bare TiN(100), reaction C2F3O2* → CF3* + CO2 at a full inhibitor layer of CF3COOH (bound by CF3COOH → C2O2F3* + ½ H2; 5.6 per nm²), 1.78 nm² cell by transition-state theory on rev-vdW-DF2//r²SCAN+rVV10 (remark: r2SCAN+rVV10 missed its lab check on layers' densities and losses; a higher saddle may lie on the way; faster ways of decomposing weren't searched; the loss may only thin the layer; with estimated vibrations) → log10 of the net rate per site in s⁻¹, ignoring competing reactions (150 °C) -21.6, log10 of the net rate per site in s⁻¹, ignoring competing reactions (250 °C) -15.0, log10 of the net rate per site in s⁻¹, ignoring competing reactions (350 °C) -10.4, log10 of the net rate per site in s⁻¹, ignoring competing reactions (450 °C) -7.2
amorphous HfO2 film surface with an areal OH density of 6.7/nm², reaction O-H* + HfCpCl3 → O-Hf(C5H5)Cl2* + HCl (HfCpCl3 = trichloro(cyclopentadienyl)hafnium) at a full inhibitor layer of acetic acid (bound by AcOH + OH* → C2H3O2* + H2O; 6.7 per nm²), less one molecule per cell,, 1.19 nm² cell by ωB97M-V//r²SCAN+rVV10 (remark: not checked against measurements; a surface atom is drawn up, over an unknown barrier; one patch of a glass that a learned potential made) → reaction energy (from the separated reactants to the adsorbed products) 0.46 eV, reaction energy (from the separated reactants to the separated products) 0.81 eV
amorphous SiO2 film surface with an areal OH density of 4.1/nm², tetrakis(dimethylamido)hafnium adsorbed on a full inhibitor layer of (dimethylamino)dimethyl(octyl)silane (bound by SiMe2(nOct)(NMe2) + H* → SiC10H23* + C2H7N; 2.8 per nm²), less one molecule per cell,, 1.45 nm² cell by transition-state theory on rev-vdW-DF2//r²SCAN+rVV10 (remark: not checked against measurements; a better pose may have been missed; one patch of a glass that a learned potential made; the reference layer relaxed to a lower form; the slab has a lower form; with estimated vibrations) → Arrhenius activation energy of molecular desorption (250 °C) 0.64 eV, log10 of the rate constant of molecular desorption in s⁻¹ (150 °C) 11.4, log10 of the rate constant of molecular desorption in s⁻¹ (250 °C) 12.9
W(110) with a (2×1) overlayer of 0.5 ML O in threefold hollow sites, MoCl5 adsorbed on a full inhibitor layer of aniline (bound by aniline → C6H6N* + ½ H2; 3.5 per nm²), less one molecule per cell,, 1.70 nm² cell, gas at 10 Pa by transition-state theory on optB88-vdW//r²SCAN+rVV10 (remark: not checked against measurements; with estimated vibrations) → log10 of the equilibrium fractional coverage by the intact molecule, ignoring reactions (400 °C) 0.0
clean Ru(0001) surface, HfCl4 adsorbed on a full inhibitor layer of p-toluidine (bound by toluidine → C7H8N* + ½ H2; 1.9 per nm²), less one molecule per cell,, 1.57 nm² cell by rev-vdW-DF2//r²SCAN+rVV10 (remark: not checked against measurements) → molecular adsorption energy (negative if bound) -2.63 eV
bare Cu(111), reaction HfCl4 → HfCl3* + Cl* at a full inhibitor layer of butylsilane (bound by SiH3(nBu) → SiC4H11* + ½ H2; 6.1 per nm²), 1.48 nm² cell, gas at 10 Pa by transition-state theory on r²SCAN+rVV10 (remark: not checked against measurements; a surface atom is drawn up, over an unknown barrier; from a constrained structure, not a true saddle; the final products' energy is unknown; with estimated vibrations) → log10 of the net rate per site in s⁻¹, ignoring competing reactions (150 °C) -56.5, log10 of the net rate per site in s⁻¹, ignoring competing reactions (250 °C) -45.7, log10 of the net rate per site in s⁻¹, ignoring competing reactions (350 °C) -38.3
bare Mo(110), reaction Hf(MeCp)2Me2 → Hf(MeCp)Me2* + MeCp* (Hf(MeCp)2Me2 = dimethylbis(methylcyclopentadienyl)hafnium), 1.12 nm² cell by RPBE//r²SCAN+rVV10 (remark: not checked against measurements) → reaction energy (from the separated reactants to the adsorbed products, with the surface annealed) -0.11 eV